Calculated properties

crystal & space group & system & theory & calculated band gap E$_{g}$ [eV] & experiment \\
\hline
ScBiS$_{3}$ & P2$_{1}$/m & (100) face, 18.3 Å film & r²SCAN & 0.8 & - \\
MoNiCu & P$\bar{6}$m2 & (11$\bar{2}$0) face, 4.1 Å film & PBEsol & 0.0 & - \\
Y$_{2}$O$_{2}$BrI & P4mm & - & MS0 & 4.1 & - \\
BaSrPt2Ga2 & P-3m1 & (11-20) surface, 8.7 Å film & PBEsol & 0.0 & - \\
YAl & - & (001)-oriented slab, about 11 Å thick, with Si for the outermost Al & HISS & 0.0 & - \\
Ti$_{6}$RhCu & I4/mmm & (100) face, 6.4 Å film & HISS & 0.0 & - \\
La$_{2}$Pt$_{2}$Au & P4/mbm & - & r²SCAN & 0.0 & - \\
Zr$_{3}$Ga$_{3}$Al & C2/m & (100) face, 9.7 Å film & r2SCAN+D3(BJ)-ATM & 0.0 & - \\
HfNb$_{2}$Mo$_{8}$ & C2/m & (110) face, 9.3 Å film & HSEsol & 0.0 & - \\
K$_{2}$CdGeSe$_{4}$ & I$\bar{4}$ & (100) face, 11.3 Å film & HISS & 2.9 & - \\
CaZn$_{4}$Al$_{2}$ & I4/mmm & (101) face, 12.3 Å film & vdW-DF3-opt2 & 0.0 & - \\
VSn$_{2}$ & I4/mcm & (100) face, 10.0 Å film & HSE06 & 0.0 & - \\
Y6P5As & C2/m & (010) surface, 17.9 Å film & HSEsol & 0.0 & - \\
beta-RhBi$_{2}$ & - & (010) face, 12.8 Å film & HSE06 & 0.0 & bulk RhBi2 (phase not stated): band gap 0 eV (a metal, no gap) \\
Pd$_{2}$AuCu$_{2}$ & - & (001)-oriented slab, about 9 Å thick ({110} on the underlying tetragonal axes), with Ni for the outermost Pd & HSE06 & 0.0 & - \\
MoRh$_{2}$Zn & P4/mmm & - & HSEsol & 0.0 & - \\